Computed values

| crystal | symmetry | theory | bulk elastic modulus [GPa] |
|---|---|---|---|
| tetragonal LiAgGa<sub>2</sub>Te<sub>4</sub> (lithium silver gallium telluride) | No. 82 | r2SCAN+rVV10 | 39 |
| cubic intermetallic Sc<sub>2</sub>Ru | No. 227 | GGA-PBEsol | 110 |
| monoclinic GaSiO<sub>3</sub> | No. 4 | r2SCAN+rVV10 | 31 |
| rhombohedral MgAl<sub>2</sub>Se<sub>4</sub> (magnesium aluminum selenide) | No. 166 | r2SCAN+rVV10 | 37 |